LDA gives Ag₄Hg₂Si₂Te₅Se₃ [P1, no. 1] (remark: doubtful: it includes the strain energy of another functional's geometry) an energy relative to the composition-weighted average of Ag₂HgSiTe₄ and Ag₂HgSiSe₄ in their Pmn21 forms of 9.141 meV per atom.